Ru₄TaGe₃ in I4/mmm, no. 139 by PET-OMat-S (machine-learned potential) => bulk modulus B 209 GPa